Si0.5Ge0.5(100), with OH on each dimer's Si and H on its Ge, on alternate sides of the row, surface O atom (bonded to Si, and to Zn of the adsorbate; level with the adsorbate-free surface's top heavy atom) beside the adsorbed product of the step O-H* + ZnEt2 → O-ZnEt* + C2H6, coverage 0.82 per nm² / r2SCAN+rVV10 (remark: one random arrangement of the alloy; the product may have lower forms) / oxygen–silicon bond length 1.62 angstrom / O(surface)-Zn(adsorbate) bond distance 1.78 angstrom
α-cristobalite SiO2(101) surface with 4.9 single silanol groups per nm², surface O atom (bonded to Si, and to Si of the adsorbate; level with the adsorbate-free surface's top heavy atom) beside the adsorbed product of the step O-SiH2(NEt2)* + O3 → O-SiH2(NEtCHMe-OOOH)* (earlier: SiH2(NEt2)2 binds at O-H and loses NEt2 as HNEt2), coverage 0.61 per nm² / r2SCAN+rVV10 (remark: the product may have lower forms) / oxygen–silicon bond length 1.60 angstrom / O(surface)-Si(adsorbate) bond distance 1.63 angstrom